Simulation summary

the reaction BH* → B* + H* on Ir(100) by optB88-vdW//rev-vdW-DF2 (remark: the same calculation in rev-vdW-DF2 missed its lab check; the saddle is mainly another motion than the bond's breaking) → E_TS − E_IS, with the adsorbed reactant as initial state 0.26 eV
*MoO2Cl2 → *MoOCl2 + *O on C2H5*-precovered Mo(110), 3.6 C2H5* nm⁻², cell cross-section 1.12 nm^2 by RPBE//rev-vdW-DF2 (remark: the layer rearranges into a higher form than its reference, and a lower one may exist; it may split as it lands; the top lies below the separated reactants or products) → E_TS − E_IS, with the adsorbed reactant as initial state -0.01 eV